First-principles data

reaction 2 Al(CH3)3(g) + 5 MoO2Cl2(g) → Mo(s) + 4 MoOCl2(g) + 2 AlCl(g) + 6 CO(g) + 9 H2(g) by rev-vdW-DF2 (remark: this method missed its lab check, putting depositions too far uphill) → electronic energy of reaction 20.11 eV, ΔG_rxn (200 °C, each gas at 1 bar) 9.21 eV, ΔG_rxn (300 °C, each gas at 1 bar) 7.33 eV, ΔG_rxn (400 °C, each gas at 1 bar) 5.45 eV
reaction Ru(CH2CHCHCH2)(PhEt)(g) + 16 O2(g) → Ru(s) + 12 CO2(g) + 8 H2O(g), PhEt: ethylbenzene by RPBE//rev-vdW-DF2 (remark: this method missed its lab check, putting depositions too far uphill) → electronic energy of reaction -65.94 eV, ΔG_rxn (200 °C, each gas at 1 bar) -67.28 eV, ΔG_rxn (300 °C, each gas at 1 bar) -67.64 eV, ΔG_rxn (400 °C, each gas at 1 bar) -68.01 eV
reaction Rh(C2H4)2Cp(g) + 15/2 HCHO(g) → Rh(s) + 2 C2H4(g) + 15/2 CO(g) + 5 CH4(g) by optB88-vdW//rev-vdW-DF2 (remark: this method missed its lab check, putting depositions too far uphill) → electronic energy of reaction -2.96 eV, ΔG_rxn (200 °C, each gas at 1 bar) -7.29 eV, ΔG_rxn (300 °C, each gas at 1 bar) -8.14 eV, ΔG_rxn (400 °C, each gas at 1 bar) -8.98 eV